First-principles data

crystal, symmetry, system, method, remark, result
scheelite CaWO₄, -, "Se_W center, x_Se = 25%", HSE06, -, calculated maximum gap around the Fermi energy 5.945 eV; calculated HOMO-LUMO gap 5.945 eV
La₂Pd₅P₂, #123, "Se_P center, sublattice concentration 1/8", r2SCAN, -, density of states within about 0.4 eV of the Fermi energy 0.305 states/eV per atom
ScMo₃Fe₈, #156, "vanadium replacing Mo (next to 12 Fe and 4 Mo), sublattice concentration 1/9", PBEsol, doubtful, density of states within about 0.4 eV of the Fermi energy 1.299 states/eV per atom; spin polarisation in the vicinity of the Fermi level 1.51 %; cell spin magnetic moment 5.974 Bohr magnetons; largest on-site spin moment 1.109 Bohr magnetons
HfSe, #109, "(100) facet, 7.0 Å thick layer", HSE06, -, calculated bandgap 0.00 eV
Pd₇SiAl₈, #139, near configuration, PBEsol, -, density of states within about 0.4 eV of the Fermi energy 0.280 states/eV per atom
TiCo₆Si₆, #191, "(101̄1) facet, 7.3 Å thick layer", r2SCAN, doubtful, surface energy 2.19 J/m^2
Fr₂AgAsBr₆, #225, "Cs_Fr center, sublattice concentration 1/8", HSE06, -, ΔE_sub -0.15 eV
Ru₃PtPd₂Si₃, #6, "Ru_Si (q = 0) center (site 3 of 3), 36-atom host supercell", r2SCAN, -, mean radial displacement of the defect's first coordination shell (positive outward) 0.042 angstrom; largest atomic shift in the host crystal 0.982 angstrom